Computed values

LAK ΔSCF on r²SCAN geometries run on sandwich of non-crystalline HfO2 between TiN(001) slabs (oxygen content raised by 5.2 atoms per nm²), O atom (bonded to 3 Hf at 2.13 to 2.18 Å and 1 La at 3.04 Å; bonded to the added La; 4.8 Å into the amorphous HfO2 from the electrode's outer plane) at La on Hf's site (2.9 Å into the amorphous HfO2 from the electrode's outer plane) in a stack (remark: atoms' shifts narrowly missed their lab check; one small model of the interface; the stack has a lower, rebuilt form; includes a wider rearrangement of the stack; atoms move off their sites) finished: core-level O 1s binding-energy shift (relative to the same atom without the defect) = 0.65 eV
r²SCAN ΔSCF on r²SCAN+rVV10 geometries run on O-covered Ir(111) (0.25 ML, fcc sites, 2×2), O atom (bonded to Ru, and to Ir of the surface; one of 3 alike) of intact adsorbed RuO4, θ = 0.98 nm⁻² (remark: not checked against measurements; a bond of the surface opens) finished: core-level O 1s binding-energy shift (relative to O bonded to Ru in gaseous RuO4, after adding the adsorbate-free surface's work function) = -4.01 eV, initial-state part of the O 1s shift (relative to O bonded to Ru in gaseous RuO4, after adding the adsorbate-free surface's work function) = -0.51 eV, final-state (screening) part of the O 1s shift (relative to O bonded to Ru in gaseous RuO4, after adding the adsorbate-free surface's work function) = -3.50 eV
LAK ΔSCF on r²SCAN geometries run on non-crystalline InGaZnO4, O atom (of those within 4 Å) whose 1s level changes most at an O vacancy holding one H (charge +1) (remark: not checked against measurements; a learned potential made the glass; without the cell's charged background, about 0.2 eV higher per unit of positive charge; some sites aren't minima in HSE06; some sites include a lasting rearrangement of the glass) finished: core-level O 1s binding-energy shift (relative to its element's mean in the defect-free film, mean over 48 sites) = 0.17 eV, core-level O 1s binding-energy shift (relative to its element's mean in the defect-free film, lowest of 48 sites) = -0.49 eV, core-level O 1s binding-energy shift (relative to its element's mean in the defect-free film, highest of 48 sites) = 1.00 eV, core-level O 1s binding-energy shift (relative to its element's mean in the defect-free film, mean over the 3 sites where it's bonded to 1 Ga and 2 Zn) = 0.35 eV, core-level O 1s binding-energy shift (relative to its element's mean in the defect-free film, mean over the 3 sites where it's bonded to 2 In and 1 Ga) = -0.07 eV, core-level O 1s binding-energy shift (relative to its element's mean in the defect-free film, mean over the 7 sites where it's bonded to 2 In, 1 Ga and 1 Zn) = 0.10 eV
r²SCAN ΔSCF run on wurtzite zinc monoxide, Mg-for-Zn substitution complexed with a Mg-for-Zn substitution, charge 0, atom: O with 2 Mg at 1.96 Å and 2 Zn at 1.97 Å, 2.0 Å from the defect (remark: such values missed their lab check) finished: core-level O 1s binding-energy shift (relative to the perfect crystal) = -0.12 eV, initial-state part of the O 1s shift (relative to the perfect crystal) = -0.50 eV, final-state (screening) part of the O 1s shift (relative to the perfect crystal) = 0.38 eV